binary-encounter-Bethe (BEB) theory on Hartree-Fock orbitals with an ωB97M-V threshold gives gaseous In(C5Me5)Me (name: methyl(pentamethylcyclopentadienyl)indium) (remark: not checked against measurements) a total EI cross section (50 eV) of 30.1 Å², a total EI cross section (70 eV) of 31.6 Å², a total EI cross section (100 eV) of 30.7 Å², a total EI cross section (200 eV) of 24.3 Å², a total EI cross section (500 eV) of 14.3 Å² and a total EI cross section (1000 eV) of 8.69 Å². binary-encounter-Bethe (BEB) theory on Hartree-Fock orbitals with an ωB97M-V threshold gives gaseous Zr(NH2)(NMe2) (name: amido(dimethylamido)zirconium) (remark: not checked against measurements; its ionization threshold is unsure; Hartree-Fock's electronic state may differ from DFT's; a ground state's spin is unsure; spin-contaminated) a total EI cross section (50 eV) of 15.4 Å², a total EI cross section (70 eV) of 15.9 Å², a total EI cross section (100 eV) of 15.3 Å², a total EI cross section (200 eV) of 12.0 Å², a total EI cross section (500 eV) of 6.99 Å² and a total EI cross section (1000 eV) of 4.23 Å². binary-encounter-Bethe (BEB) theory on Hartree-Fock orbitals with an ωB97M-V threshold predicts that gaseous V(NH2)4 (name: tetraamidovanadium) (remark: not checked against measurements; its ionization threshold is unsure; Hartree-Fock's electronic state may differ from DFT's) has a total EI cross section (50 eV) of 13.3 Å², a total EI cross section (70 eV) of 14.2 Å², a total EI cross section (100 eV) of 14.0 Å², a total EI cross section (200 eV) of 11.5 Å², a total EI cross section (500 eV) of 6.89 Å² and a total EI cross section (1000 eV) of 4.22 Å².